Computed values

## InCu7O4 [C2/m]
optB88-vdW results
hole effective mass m_h* harmonically averaged over directions: 1.339 m_e

## In4AlP5 [Cm]
DFT-PBEsol results
hole effective mass m_h* harmonically averaged over directions: 0.174 m_e

## Cl6Cs2PbSn [P4/mmm], +2.25% shear strain between [110] and [001]
DFT-PBE results
hole effective mass m_h* harmonically averaged over directions: 0.162 m_e
elastic strain energy: 0.313 meV atom⁻¹
σ_shear: 0.124 GPa

## B1 OZn, -0.8% biaxial strain in the (001) plane
WC results
remark: doubtful
hole effective mass m_h* harmonically averaged over directions: 0.751 m_e
observed: unstrained OZn (wurtzite, P63mc): hole mass = 0.59 m_e

## AlAs2Ga [P3m1], at 2 GPa
PBE+D3(BJ) results
hole effective mass m_h* harmonically averaged over directions: 0.189 m_e

## BaMgO7Te2 [Ama2], +1.5% uniaxial strain along [100]
DFT-PBE results
remark: doubtful
hole effective mass m_h* harmonically averaged over directions: 1.980 m_e

## AlIn3O6 [R-3]
DFT (LDA) results
remark: doubtful
hole effective mass m_h* harmonically averaged over directions: 1.343 m_e

## AsNa3Se3 [P2_13], +2.4% biaxial strain in the (001) plane
mBJ results
remark: doubtful
hole effective mass m_h* harmonically averaged over directions: 3.077 m_e

## GeN2Sn [Ima2]
PW91 results
hole effective mass m_h* harmonically averaged over directions: 0.608 m_e

## O3RuTi [R3c]
PW91 results
hole effective mass m_h* harmonically averaged over directions: 0.904 m_e

## N11Si6Y3 [P4bm]
mBJ results
hole effective mass m_h* harmonically averaged over directions: 1.711 m_e

## PtSn3S7Se [P3m1]
r²SCAN+rVV10 results
hole effective mass m_h* harmonically averaged over directions: 0.590 m_e